Calculated properties

body-centered tetragonal indium metal ((001)-plane biaxial strain: +1.5%, cell clamped out of plane) was studied in DFT (PBEsol), where its average nearest-neighbor distance equals 3.304 Å.
LaTe (lanthanum monotelluride) (Fm-3m) (constrained to the InTe lattice) was studied in DFT (PBEsol), where its average nearest-neighbor distance equals 3.081 Å and its average nearest-neighbor distance at the 6-coordinate La site equals 3.081 Å.
Within DFT (PBEsol), CuScO<sub>2</sub> (copper scandium oxide) (R-3m) (constrained to the NaScO<sub>2</sub> lattice) is found to have an average nearest-neighbor distance of 2.203 Å and an average nearest-neighbor distance at the 6-coordinate Cu site of 2.420 Å.
GaBP<sub>2</sub> (R3m) (uniaxially strained by +4.5% along [11-20], zero transverse strain) was studied in DFT (PBEsol), where its average nearest-neighbor distance equals 2.074 Å, its shortest center-to-vertex distance in the B coordination polyhedron equals 1.963 Å and its maximum distance from B to its first-shell neighbors equals 2.183 Å.
TiAs (titanium monoarsenide) (P6<sub>3</sub>/mmc) (constrained to the TiS lattice) was studied in DFT (PBEsol), where its average nearest-neighbor distance equals 2.450 Å and its average nearest-neighbor distance at the 6-coordinate As site equals 2.450 Å.
Within DFT (PBEsol), AlBaGeH (P3m1) ((0001)-plane biaxial strain: +2%, cell clamped out of plane) is found to have an average nearest-neighbor distance of 2.174 Å, a shortest center-to-vertex distance in the Ge coordination polyhedron of 2.586 Å and a maximum distance from Ge to its first-shell neighbors of 2.586 Å.
Within DFT (PBEsol), Al<sub>2</sub>InN<sub>3</sub> (I-4m2) (constrained to the GaAl<sub>2</sub>N<sub>3</sub> lattice) is found to have an average nearest-neighbor distance of 1.881 Å and an average nearest-neighbor distance at the 4-coordinate In site of 2.060 Å.
AlGaN<sub>2</sub> (P4/mmm) (constrained to the ScAlN<sub>2</sub> lattice) was studied in DFT (PBEsol), where its average nearest-neighbor distance equals 2.147 Å and its average nearest-neighbor distance at the 6-coordinate Ga site equals 2.151 Å.
InTe (indium(II) telluride) (Fm-3m) ((111)-plane biaxial strain: -3%, cell clamped out of plane) was studied in DFT (PBEsol), where its average nearest-neighbor distance equals 3.018 Å, its shortest center-to-vertex distance in the In coordination polyhedron equals 3.018 Å and its maximum distance from In to its first-shell neighbors equals 3.018 Å.
Within DFT (PBEsol), wurtzite zinc(II) sulfide (uniaxially strained by +2.4% along [0001], zero transverse strain) is found to have an average nearest-neighbor distance of 2.332 Å, a shortest center-to-vertex distance in the Zn coordination polyhedron of 2.332 Å and a maximum distance from Zn to its first-shell neighbors of 2.352 Å.
Within DFT (PBEsol), zinc-blende aluminium phosphide (F-43m) ((110)-plane biaxial strain: +1.6%, cell clamped out of plane) is found to have an average nearest-neighbor distance of 2.389 Å, a shortest center-to-vertex distance in the P coordination polyhedron of 2.389 Å and a maximum distance from P to its first-shell neighbors of 2.400 Å.
InGaN2 (R3m) (on the lattice of InAlN2) was studied in DFT (PBEsol), where its average nearest-neighbor distance equals 1.968 Å and its average nearest-neighbor distance at the 4-coordinate Ga site equals 1.970 Å.